| Compound | Space group | Case | Functional | Remark | Result |
|---|---|---|---|---|---|
| vanadium telluride VTe₂ | - | two-dimensional crystal | DFT-HSE06 | doubtful: this k-mesh is coarse for a metal | E_vac − EF 5.3 eV |
| strontium manganese sulfide Sr₂MnS₄ | I4/mmm, No. 139 | ε_biax = +2.4% in the (001) plane | DFT-PBEsol | - | volume 22 Å^3/atom |